Calculated properties

According to r2SCAN+rVV10, the reaction Zn-O + H2O → Zn-OH + H-O of one molecule with one Zn-O bond in amorphous InGaZnO4 (at one 2.05 Å bond picked for a low transition state, with the attacked Zn bonded to 4 O, and the leaving O to 2 Ga and 2 Zn at angles of 99°, 113° and 126° to the bond, at the transition state) (remark: a learned potential made the glass; other bonds change too) has a distance between the attacked Zn and the leaving O of 2.97 Å, a separation between the Zn under attack and the incoming molecule's O of 1.89 Å, a distance between the O of the molecule and the transferred H of 1.45 Å and an interatomic distance between the departing O and the migrating H of 1.04 Å.